[RPBE on rescaled PBEsol geometries] Mo [Im-3m, No. 229], indium as a solute on the (110) face, unreconstructed, with the step along [1-11], on the vicinal (5 4 -1) surface with terraces 11.5 Å wide, one In per 8.1 Å of step (remark: not checked against measurements): step binding energy (most stable step site vs. most stable terrace site, positive if the step is favored) = 0.12 eV, change in step energy per unit length on moving In from the terrace to the step = -14 meV/Å, log₁₀(θ_step/θ_terrace) for the most favorable step and terrace sites in the dilute Boltzmann limit at 25 °C = 1.9, log₁₀(θ_step/θ_terrace) for the most favorable step and terrace sites in the dilute Boltzmann limit at 200 °C = 1.2, log₁₀(θ_step/θ_terrace) for the most favorable step and terrace sites in the dilute Boltzmann limit at 400 °C = 0.9
[r2SCAN+rVV10//rev-vdW-DF2] reaction SiI2* → SiI* + I* on Si-terminated ZrSi2(021) (axes c < a < b) (remark: not checked against measurements): reaction energy relative to isolated adsorbed species, without coadsorbate interactions = -1.22 eV
[ωB97M-V//ωB97X-D3(BJ)] gas-phase dissociation Ge(OH)(OtBu)⁺ → Ge(OH)⁺ + OtBu (remark: not checked against measurements): reaction energy for dissociation at 0 K = 1.76 eV
[rev-vdW-DF2] reaction RhO(EtCp)* → Rh(EtCp)* + O* on Rh(211) (remark: this method missed its lab check; a bond is so stretched that an adsorbate may be little more than its pieces; the barrier may be far too high, as the path may not begin at the reactant's lowest pose): Ea from the adsorbed reactant = 0.56 eV